## Ta3Mo (P4/nmm), (101) surface, 9.4 Å film
hybrid DFT (HSE06) results
work function: 3.66 eV

## rhombohedral Sn2Ni3 (No. 166), (10-11)-oriented surface, 8.8 Å film
r2SCAN+rVV10 results
work function: 4.54 eV

## UAu2 (P6/mmm), (10-10) surface, 8.3 Å film
rVV10 results
remark: not the ground state
work function: 4.98 eV

## monoclinic Pt2BaAsSb (No. 11), (010)-oriented surface, 6.9 Å film
DFT (r2SCAN) results
remark: doubtful: the cell's symmetry or starting geometry may have kept it from a lower structure
work function: 3.59 eV

## CuSrAs, (11-20)-oriented slab, about 8 Å thick (on the ordered crystal's own axes), with Sb for the outermost As
BLYP results
work function: 2.69 eV

## tetragonal Al2BP2As (No. 119), (100)-oriented surface, 5.5 Å film
DFT (r2SCAN) results
remark: doubtful
work function: 5.34 eV

## Mn4NiAuN2 (P-6m2), (11-20) surface, 5.6 Å film
HSEsol results
remark: doubtful
work function: 4.14 eV

## rhombohedral Hf2MgC (No. 166), (11-20)-oriented surface, 4.9 Å film
DFT (PBEsol) results
work function: 3.45 eV

## tetragonal PtRh2 (No. 139), (100)-oriented surface, 4.1 Å film
r2SCAN+SOC results
work function: 4.66 eV

## tetragonal AlZn4La5 (No. 123), (110)-oriented surface, 10.4 Å film
HSE12 results
work function: 2.91 eV

## NbZnGa (P4/nmm), (100) surface, 9.2 Å film
WC results
work function: 4.42 eV

## tetragonal InNi2Lu2 (No. 127), (100)-oriented surface, 10.8 Å film
HISS+SOC results
work function: 3.12 eV

## monoclinic Ti2TaSi3 (No. 10), (100)-oriented surface, 5.6 Å film
hybrid DFT (HSE06) results
work function: 3.52 eV

## cubic AlNiPtMg (No. 216), (110)-oriented surface, 8.5 Å film
DFT (PBEsol) results
work function: 4.41 eV

## rhombohedral RuLa2Si (No. 160), (11-20)-oriented surface, 4.2 Å film
r2SCAN+SOC results
work function: 3.26 eV

## hexagonal Ga2RuSc6 (No. 189), (10-10)-oriented surface, 13.2 Å film
r2SCAN+SOC results
work function: 3.31 eV